Computed values

SnO2 (tetragonal, P42/mnm) with 6.25% W occupancy of the Sn site (1.7×10²¹ cm⁻³) (periodic array of neutral dopants, at the undoped r2SCAN lattice, no spin-orbit coupling) was studied in r2SCAN (remark: not checked against measurements; dopant states pin the Fermi level, so the carrier count is an estimate), where its mean energy of the second-lowest majority-spin W d level in the conduction band (above the valence band edge) equals 3.59 eV, its bottom of the second-lowest majority-spin W d level in the conduction band (above the valence band edge) equals 3.52 eV, its top of the second-lowest majority-spin W d level in the conduction band (above the valence band edge) equals 3.63 eV, its filling of the second-lowest majority-spin W d level in the conduction band equals 0.0 % and its share on W of the second-lowest majority-spin W d level in the conduction band equals 69 %.